Simulation summary

crystal; space group; case; theory; remark; result
Bi₂O₆W; Aea2; (100) biaxial strain, ε = +1%; DD-RSH-CAM; -; calculated band gap 4.31 eV
CoIn₂Ir; P4/mmm; -; r²SCAN+SOC; -; magnetic moment per atom 0.22 Bohr magnetons per atom
CoCrMn₂; Fm-3m; +2.4% (110) biaxial strain, out-of-plane dimension fixed; MEAM (force field); -; "energy difference ΔE with respect to the unstrained lattice 14.98 meV per atom; direction-averaged in-plane stress σip (positive for tension) 7.941 GPa"
Ag₄IrNi₃; R3m; -; PET-OMat-S (machine-learned potential); -; volume 14.7 Å³/atom
CdZrO3; R-3; -; HSE12s; -; calculated Eg^dir 5.287 eV
Hf3Nb3Ir2; Pmm2; -; PBEsol; -; elastic-constant Debye temperature TD 297.1 K
MoNb₂Te₆; C2/m; (100) biaxial strain, ε = +1%; r²SCAN+D3(BJ); -; "energy difference ΔE with respect to the unstrained lattice 1.113 meV per atom; direction-averaged in-plane stress σip (positive for tension) 0.772 GPa"
AuCeGe; P6₃mc; (11-20) biaxial strain, ε = -1.6%; r²SCAN; doubtful: the average over energy may be far from the value at the Fermi level itself, and can even change the other way; electronic density of states near the Fermi level (within about 0.2 eV) 2.602 states/eV per atom